Computed values

1. Lu4SiGe3O14 (space group R-3m): DFT-r2SCAN hole mass (harmonic mean over directions) 1.555 m_e
2. NaAcSeTe (space group R3m): BEEF-vdW hole mass (harmonic mean over directions) 0.696 m_e
3. BaSrSn (space group F4̄3m): DFT-r2SCAN hole mass (harmonic mean over directions) 0.596 m_e
4. Sr₂CuO₂Cl (space group R3̄m): DFT (LDA) (remark: doubtful) hole mass (harmonic mean over directions) 7.030 m_e
5. AgAlSSe (space group I2₁2₁2₁): DFT-r2SCAN hole mass (harmonic mean over directions) 1.046 m_e
6. K2MgGeSe3S (space group Cm): DFT-PBEsol hole mass (harmonic mean over directions) 0.809 m_e, shear modulus (Hill average) 13.88 GPa, Young's modulus (Hill average) 35.07 GPa, highest zone-centre vibration of the computed cell 359.0 cm⁻¹, energy of mixing from K2MgGeSe4 and K2MgGeS4 in the I-42m structure 3.156 meV/atom, Poisson's ratio (Hill average) 0.263
7. Ag₄IClBr₂ (space group I4̄): DFT (LDA) hole mass (harmonic mean over directions) 0.479 m_e
8. ZnN₆ (space group C2): optB88-vdW hole mass (harmonic mean over directions) 1.862 m_e
9. Ga5In3P8 (space group P3m1): DFT-PBEsol hole mass (harmonic mean over directions) 0.263 m_e, shear modulus (Hill average) 41.68 GPa, Young's modulus (Hill average) 105.6 GPa, elastic constant C11 133.8 GPa, elastic constant C12 49.29 GPa
10. CaTi2O5 (space group C2): DFT-r2SCAN hole mass (harmonic mean over directions) 5.311 m_e
11. Cd₆HgTe₇ (space group R3m): DFT-PBEsol (remark: doubtful: the gap is so narrow that the bands may be inverted) hole mass (harmonic mean over directions) 0.087 m_e
12. TlPbBr₃ (space group R3c): DFT-r2SCAN hole mass (harmonic mean over directions) 0.440 m_e
13. Al5Bi2AsSe3 (space group Pmm2): DFT-r2SCAN hole mass (harmonic mean over directions) 0.253 m_e, energy of mixing from Al5As3Se3 and Al5Bi3Se3 in the Pmm2 structure 18.68 meV/atom
14. SnHfSi2O8 (space group Cmmm): SCAN hole mass (harmonic mean over directions) 1.518 m_e
15. Ag2Li2ZrO4 (space group C2/m): DFT-PBEsol hole mass (harmonic mean over directions) 1.173 m_e, highest zone-centre vibration of the computed cell 588.3 cm⁻¹
16. ScInAl₂N₄ (space group P2/m): OFR2 (remark: doubtful) hole mass (harmonic mean over directions) 0.567 m_e
17. ZnAl2HfO6 (space group R3): r2SCAN+D3(BJ)-ATM hole mass (harmonic mean over directions) 1.867 m_e
18. In3Al2P2As3 (space group R3m): EV93 hole mass (harmonic mean over directions) 0.222 m_e
19. SrSnTe₂ (space group Cm): mBJ hole mass (harmonic mean over directions) 0.194 m_e
20. Mg4TiSiO8 (space group F-43m): SCAN+rVV10 hole mass (harmonic mean over directions) 2.192 m_e, energy of mixing from Mg2SiO4 and Mg2TiO4 in the Fd-3m structure 14.58 meV/atom
21. Cu₂MgSnSSe₃ (space group Cm): DFT-r2SCAN hole mass (harmonic mean over directions) 0.258 m_e
22. Al₂SSe₂ (space group C2/m): r2SCAN+D4 hole mass (harmonic mean over directions) 1.020 m_e
23. GeSi₆C₇ (space group I4̄m2): MGGAC hole mass (harmonic mean over directions) 0.517 m_e
24. SrCa₂Sb₂ (space group P3̄m1): r2SCAN+SOC hole mass (harmonic mean over directions) 0.499 m_e
25. Be₂Mg₂SeTe₃ (space group P4̄m2): DFT-PBEsol (remark: doubtful) hole mass (harmonic mean over directions) 0.390 m_e
26. Na₂KPO₄ (space group I4̄2m): AM05 (remark: doubtful) hole mass (harmonic mean over directions) 4.303 m_e
27. SrSiN₂ (space group I4̄2d): mBEEF hole mass (harmonic mean over directions) 1.282 m_e
28. ZrSiC₂ (space group R3m): DFT-PBEsol hole mass (harmonic mean over directions) 0.774 m_e
29. Ba₃TiSn₂O₉ (space group P3̄m1): r2SCAN+D3(BJ)-ATM (remark: doubtful) hole mass (harmonic mean over directions) 1.107 m_e
30. LiSn2I5 (space group C2): DFT-PBEsol hole mass (harmonic mean over directions) 0.299 m_e, shear modulus (Hill average) 7.55 GPa, Young's modulus (Hill average) 19.13 GPa, Poisson's ratio (Hill average) 0.268, longitudinal speed of sound in a polycrystal 2.223 km/s
31. B₂NP (space group P4̄m2): GFN1-xTB (tight binding) hole mass (harmonic mean over directions) 0.402 m_e, shear modulus (Hill average) 190.8 GPa, Young's modulus (Hill average) 450.6 GPa, elastic constant C11 512.4 GPa, elastic constant C12 48.36 GPa
32. FrBe₂BO₃F₂ (space group R32): BEEF-vdW hole mass (harmonic mean over directions) 2.618 m_e, shear modulus (Hill average) 33.77 GPa, Young's modulus (Hill average) 83.86 GPa, elastic constant C11 178.5 GPa, elastic constant C12 48.54 GPa